Compound & Space group & Case & Method & Remark & Result & expt. \\
\hline
TiTaC2 & P4/mmm & (110) surface, 11.0 Å film & GGA-PBE & - & workfunction 3.68 eV & - \\
γ-CuTi(100) surface & P4/nmm & d$_{slab}$ = 10.9 Å & GGA-PBE & - & theoretical bandgap 0.00 eV & - \\
ordered InP$_{0.6}$As$_{0.4}$(11$\bar{2}$0) surface & R3m & d$_{slab}$ = 6.3 Å & GGA-PBEsol & - & average nearest-neighbor distance ⟨d$_{NN}$⟩ 2.551 Å; slab thickness d between the centres of the outermost atoms 4.851 Å; minimum distance between any two atoms 2.512 Å & - \\
β-GaS & - & nanosheet, 2L & rev-vdW-DF2 & - & electron affinity 4.13 eV & - \\
AgZn$_2$ & P6$_3$/mmc & - & LDA & - & volume per atom 14.2 Å³ per atom & - \\
Ge2SSe & - & neutral Ge vacancy (5-fold site) in a sheet, 36-atom cell, from the pure elements & GGA-PBEsol & - & defect formation energy 0.97 eV & - \\
Br$_5$ClCrV & - & nanosheet & HSE & doubtful: it includes the strain energy of another functional's geometry & alloy formation energy referenced to the corresponding VCrCl$_6$ and VCrBr$_6$ sheets -62.79 meV atom⁻¹ & - \\
AlB3P2Sb2 & Cmm2 & neutral Al vacancy, 32-atom cell, from the pure elements & PET-OMat-S (machine-learned potential) & - & defect formation energy 0.36 eV & - \\
CaMnSn & P4/nmm & (100) surface, 6.7 Å film & GGA-PBEsol & not the ground state & total magnetic moment per atom 1.19 Bohr magnetons per atom & - \\
CoCu$_2$ & - & (0001)-oriented film, ~13 Å thick ({111} of the parent cubic lattice) & GGA-PBE & - & workfunction 4.90 eV & - \\
TaNbN2 & P-6m2 & - & LDA & - & density of states N(E) averaged over approximately E$_F$ ± 0.2 eV 0.084 states/eV per atom; polycrystalline shear modulus in the Voigt-Reuss-Hill approximation 248.2 GPa; isotropic Young's modulus in the Voigt–Reuss–Hill (VRH) scheme 607.5 GPa; elastic stiffness coefficient c$_{11}$ 656.8 GPa; elastic stiffness coefficient c$_{12}$ 234.7 GPa; elastic stiffness coefficient c$_{13}$ 166.2 GPa & - \\
ordered Hf$_{0.5}$Ti$_{0.5}$O$_2$(100) surface & C2/m & d$_{slab}$ = 15.1 Å & GGA-PBEsol & - & surface formation energy 1.07 J/m2 & - \\
γ-N$_4$Si$_3$ & Fd$\bar{3}$m & $\mathrm{Ge_{Si}}$ (6-fold site), on 1 of 12 sublattice sites & GGA-PBE & doubtful & substitutional energy 2.71 eV & - \\
CaH$_4$Rb$_2$(001) surface & I4/mmm & d$_{slab}$ = 21.9 Å & WC & doubtful: it includes the strain energy of another functional's geometry & surface formation energy 0.13 J/m2 & - \\
hexagonal GeSb2Te4 & R-3m & - & r²SCAN & doubtful & density of states N(E) averaged over approximately E$_F$ ± 0.2 eV 0.297 states/eV per atom & - \\
GeIrPd(100) surface & P4/nmm & d$_{slab}$ = 9.7 Å & GGA-PBEsol & doubtful: it includes the strain energy of another functional's geometry & surface formation energy 1.60 J/m2 & - \\
CN$_4$Nb$_5$ & I4/m & neutral $\mathrm{V_{Nb}}$ (next to 1 C and 5 N), periodic cell with 30 atoms & GGA-PBE & - & density of states N(E) averaged over approximately E$_F$ ± 0.4 eV 0.355 states/eV per atom & - \\
Co4IrPtNi2Si8 & Cm & - & PET-OMat-S (machine-learned potential) & - & volume per atom 12.7 Å³ per atom & - \\
antifluorite Mg$_2$Pb(111) surface & - & d$_{slab}$ = 8.0 Å & r²SCAN & - & ionization potential (IP) 3.63 eV & - \\
AgAuSSe & R3m & (11-20) surface, 8.0 Å film & LDA & - & surface formation energy 0.28 J/m2 & - \\
ZnO & F-43m & (110) surface, 9.8 Å film & PBE0@PBE & - & electron affinity 4.48 eV & ZnO (wurtzite, P63mc): electron affinity = 4.35 eV \\
MoRuAl4 & Cmmm & (100) surface, 4.5 Å film & vdW-DF-cx & - & workfunction 4.28 eV & - \\
WRuN & P4/nmm & neutral W vacancy, 24-atom cell, from the pure elements & revTPSS & doubtful: it includes the strain energy of another functional's geometry & defect formation energy -0.28 eV & - \\
HoS & Fm-3m & (110) surface, 3.9 Å film & revPBE & doubtful & density of states N(E) averaged over approximately E$_F$ ± 0.2 eV 0.754 states/eV per atom & - \\